According to r2SCAN+D3(BJ), a sheet of CdAlCl4 (P-1) (2 layers) has a mean electron mass of 1.01 electron masses.
According to PBEsol, Bi₂Ni₂TiMg (I4̄2d, No. 122) (remark: doubtful: the gap is so narrow that the bands may be inverted) has a mean electron mass of 0.72 electron masses.
According to HSE06, CsAcS2 (R3m) has a mean electron mass of 0.58 electron masses.
At the HSE06+D3 level, a 2D slab of SbSe₂ (C2/m, No. 12) (thickness of 2 layers) shows a mean electron mass of 0.38 electron masses.
At the TPSS level, GaAl₃Ge₄O₁₄ (P1, No. 1) shows a mean electron mass of 0.37 electron masses.
At the PBEsol level, Mg2Cd2HgSeTe4 (Cm) shows a mean electron mass of 0.09 electron masses.
According to OFR2, Zn5CdS2SeTe3 (Cm) has a mean electron mass of 0.12 electron masses.
At the PBEsol+D3 level, Al₂CaBa₂P₄ (C2/m, No. 12) shows a mean electron mass of 0.30 electron masses.